Calculated properties

DFT-r2SCAN predicts that a Zn atom (bonded to 4 O; 3.24 Å from the defect) at interstitial H (charge -1; as a hydroxyl; nearest metals Ga at 2.2 Å, Zn at 2.4 Å, In at 2.7 Å, Ga at 2.8 Å and Zn at 2.9 Å) in low-density a-InGaZnO$_{4}$ (ρ = 5.53 g/cm³) (remark: such values missed their lab check; a learned potential made the glass; metals trap two of the electrons, and in HSE06 such forms are almost never as stable as charge +1; includes a lasting rearrangement of the glass) has a QCC C_Q for Zn-67 of -21.5 MHz and an electric field gradient asymmetry parameter of 0.66.